First-principles data

Crystal & System & Theory & Remark & Result \\
\hline
oxygen adatom layer on the RhAl(110) surface exposing both aluminum and rhodium & periodic surface cell of 1.01 square nanometres & RPBE//rev-vdW-DF2 & not checked against measurements; the surface itself rearranges & mean formation energy per adsorbate (8.9 per nm², against O2(g)) -2.53 eV; mean formation energy per adsorbate (9.9 per nm², against O2(g)) -2.49 eV; mean formation energy per adsorbate (11.9 per nm², against O2(g)) -2.31 eV \\
P/Mo$_5$Si$_3$(110) adlayer system with atomic P on the Si termination & periodic surface cell of 1.01 square nanometres & rev-vdW-DF2 & not checked against measurements & mean formation energy per adsorbate (15.9 per nm², against PH3(g) and H2(g)) -0.42 eV; mean formation energy per adsorbate (16.9 per nm², against PH3(g) and H2(g)) -0.39 eV; mean formation energy per adsorbate (17.9 per nm², against PH3(g) and H2(g)) -0.33 eV \\
F adatoms on the Si-terminated (011) surface of PtSi (axes b < a < c) & periodic surface cell of 1.58 square nanometres & RPBE//rev-vdW-DF2 & not checked against measurements; lies above a mixture of thinner and denser layers in rev-vdW-DF2; may be far too high, as forms that rebuild the surface were set aside & mean formation energy per adsorbate (5.7 per nm², against F2(g)) -4.16 eV \\
cyclopentadienyl (Cp) adlayer on Mo(110) & periodic surface cell of 1.12 square nanometres & r²SCAN+rVV10//rev-vdW-DF2 & not checked against measurements & mean formation energy per adsorbate (0.9 per nm², against CH4(g) and H2(g)) 4.03 eV; mean formation energy per adsorbate (1.8 per nm², against CH4(g) and H2(g)) 4.03 eV; mean formation energy per adsorbate (2.7 per nm², against CH4(g) and H2(g)) 4.11 eV; mean formation energy per adsorbate (3.6 per nm², against CH4(g) and H2(g)) 4.15 eV \\
adsorbed CHC on the Ru/Si-terminated (110) surface of CsCl-type RuSi & periodic surface cell of 0.97 square nanometres & RPBE//rev-vdW-DF2 & not checked against measurements; lies above a mixture of thinner and denser layers in rev-vdW-DF2 & mean formation energy per adsorbate (8.2 per nm², against CH4(g) and H2(g)) 4.55 eV \\
an adlayer of CN on Si-terminated tetragonal MoSi2(112) & 1.24 nm² cell & r²SCAN+rVV10//rev-vdW-DF2 & not checked against measurements; the surface itself rearranges; at best metastable in rev-vdW-DF2; lies above a mixture of thinner and denser layers in rev-vdW-DF2 & mean formation energy per adsorbate (6.5 per nm², against CH4(g), NH3(g) and H2(g)) 3.05 eV \\
OH/ScSi(010) adlayer (Sc/Si-terminated substrate, cell axes c < a < b) & periodic surface cell of 1.16 square nanometres & rev-vdW-DF2 & not checked against measurements & mean formation energy per adsorbate (0.9 per nm², against H2O(g) and H2(g)) -1.81 eV; mean formation energy per adsorbate (3.4 per nm², against H2O(g) and H2(g)) -1.86 eV \\
adlayer of HfCp on Si-terminated HfSi(210) (axes b < c < a) & periodic surface cell of 1.07 square nanometres & rev-vdW-DF2 & not checked against measurements & mean formation energy per adsorbate (0.9 per nm², against Hf(s), CH4(g) and H2(g)) 4.38 eV; mean formation energy per adsorbate (2.8 per nm², against Hf(s), CH4(g) and H2(g)) 4.24 eV; mean formation energy per adsorbate (3.7 per nm², against Hf(s), CH4(g) and H2(g)) 4.23 eV; mean formation energy per adsorbate (4.7 per nm², against Hf(s), CH4(g) and H2(g)) 4.59 eV \\
iridium (211) surface with adsorbed CH & periodic surface cell of 1.09 square nanometres & rev-vdW-DF2 & lies above a mixture of thinner and denser layers in rev-vdW-DF2 & mean formation energy per adsorbate (13.7 per nm², against CH4(g) and H2(g)) 1.15 eV \\
adsorbed layer of O atoms on Si-terminated tetragonal WSi$_2$(112) & periodic surface cell of 1.24 square nanometres & rev-vdW-DF2 & not checked against measurements; the surface itself rearranges; lies above a mixture of thinner and denser layers in rev-vdW-DF2 & mean formation energy per adsorbate (7.2 per nm², against O2(g)) -3.52 eV; mean formation energy per adsorbate (9.6 per nm², against O2(g)) -3.69 eV \\
an adlayer of atomic Ni on Si-terminated NiSi2(111) & 1.15 nm² cell & RPBE//rev-vdW-DF2 & not checked against measurements; lies above a mixture of thinner and denser layers in rev-vdW-DF2 & mean formation energy per adsorbate (5.2 per nm², against Ni(s)) -0.28 eV \\
C49-TiSi$_2$(021) slab (bulk axes a < c < b) with a layer of Br adatoms on its Si-terminated surface & periodic surface cell of 1.36 square nanometres & rev-vdW-DF2 & not checked against measurements; the surface itself rearranges & mean formation energy per adsorbate (8.8 per nm², against Br2(g)) -1.64 eV; mean formation energy per adsorbate (9.6 per nm², against Br2(g)) -1.56 eV \\
platinum (111) substrate carrying an adsorbed layer of atomic fluorine & periodic surface cell of 1.29 square nanometres & rev-vdW-DF2 & at best metastable in rev-vdW-DF2; may be far too high, as forms that rebuild the surface were set aside & mean formation energy per adsorbate (19.4 per nm², against F2(g)) -1.13 eV \\
an adlayer of OH on Al/Sc-terminated Al3Sc(111) & 1.16 nm² cell & rev-vdW-DF2 & not checked against measurements; the surface itself rearranges; at best metastable in rev-vdW-DF2 & mean formation energy per adsorbate (15.5 per nm², against H2O(g) and H2(g)) -1.26 eV \\
SiH adlayer on Si-terminated RhSi(011), MnP structure type, axes chosen so that b < a < c & periodic surface cell of 1.58 square nanometres & r²SCAN+rVV10//rev-vdW-DF2 & not checked against measurements & mean formation energy per adsorbate (13.3 per nm², against SiH4(g) and H2(g)) -0.35 eV \\
adlayer of Cp on Ni-terminated δ-Ni2Si(100) (axes b < a < c) & periodic surface cell of 1.57 square nanometres & RPBE//rev-vdW-DF2 & not checked against measurements; at best metastable in rev-vdW-DF2; a forced packing, past saturation & mean formation energy per adsorbate (5.1 per nm², against CH4(g) and H2(g)) 7.65 eV \\
fluorine adatom layer on the NiAl(110) surface exposing both aluminum and nickel & periodic surface cell of 0.94 square nanometres & optB88-vdW//rev-vdW-DF2 & not checked against measurements; the surface itself rearranges; lies above a mixture of thinner and denser layers in rev-vdW-DF2; may be far too high, as forms that rebuild the surface were set aside & mean formation energy per adsorbate (14.9 per nm², against F2(g)) -3.90 eV \\
an adlayer of CH3C on Si-terminated Mo3Si(110) & 1.35 nm² cell & optB88-vdW//rev-vdW-DF2 & not checked against measurements & mean formation energy per adsorbate (0.7 per nm², against CH4(g) and H2(g)) 1.81 eV; mean formation energy per adsorbate (3.0 per nm², against CH4(g) and H2(g)) 1.78 eV; mean formation energy per adsorbate (4.4 per nm², against CH4(g) and H2(g)) 1.85 eV; mean formation energy per adsorbate (5.9 per nm², against CH4(g) and H2(g)) 1.92 eV; mean formation energy per adsorbate (7.4 per nm², against CH4(g) and H2(g)) 1.99 eV; mean formation energy per adsorbate (8.9 per nm², against CH4(g) and H2(g)) 2.15 eV \\
nickel (111) surface with adsorbed SiCl & periodic surface cell of 0.85 square nanometres & RPBE//rev-vdW-DF2 & not checked against measurements; at best metastable in rev-vdW-DF2; a forced packing, past saturation & mean formation energy per adsorbate (13.0 per nm², against SiH4(g), HCl(g) and H2(g)) -0.07 eV \\
an adlayer of CH3C on N-terminated ε-TaN(10-11) & 1.12 nm² cell & optB88-vdW//rev-vdW-DF2 & not checked against measurements; the surface itself rearranges & mean formation energy per adsorbate (10.7 per nm², against CH4(g) and H2(g)) 2.30 eV \\
CN* adlayer on β-Mo$_2$N(001) (Mo/N termination) & periodic surface cell of 1.08 square nanometres & r²SCAN+rVV10//rev-vdW-DF2 & not checked against measurements & mean formation energy per adsorbate (0.9 per nm², against CH4(g), NH3(g) and H2(g)) 1.30 eV; mean formation energy per adsorbate (1.9 per nm², against CH4(g), NH3(g) and H2(g)) 1.34 eV; mean formation energy per adsorbate (3.7 per nm², against CH4(g), NH3(g) and H2(g)) 1.40 eV; mean formation energy per adsorbate (5.6 per nm², against CH4(g), NH3(g) and H2(g)) 1.65 eV; mean formation energy per adsorbate (7.4 per nm², against CH4(g), NH3(g) and H2(g)) 2.04 eV; mean formation energy per adsorbate (8.3 per nm², against CH4(g), NH3(g) and H2(g)) 2.22 eV \\
layer of adsorbed CH on Ni/Si-terminated NiSi(010) (lattice parameters b < a < c) & periodic surface cell of 1.16 square nanometres & r²SCAN+rVV10//rev-vdW-DF2 & not checked against measurements; the surface itself rearranges; lies above a mixture of thinner and denser layers in rev-vdW-DF2 & mean formation energy per adsorbate (11.3 per nm², against CH4(g) and H2(g)) 1.69 eV \\
ruthenium (10$\bar{1}$5) surface with adsorbed SiH & periodic surface cell of 1.35 square nanometres & rev-vdW-DF2 & at best metastable in rev-vdW-DF2 & mean formation energy per adsorbate (3.0 per nm², against SiH4(g) and H2(g)) -2.38 eV; mean formation energy per adsorbate (14.8 per nm², against SiH4(g) and H2(g)) -1.50 eV \\
CoSi(100) slab with Co/Si termination and a SiH adsorbate layer & periodic surface cell of 1.17 square nanometres & r²SCAN+rVV10//rev-vdW-DF2 & not checked against measurements; a forced packing, past saturation; the slab's lower magnetic state isn't used & mean formation energy per adsorbate (15.4 per nm², against SiH4(g) and H2(g)) -0.16 eV \\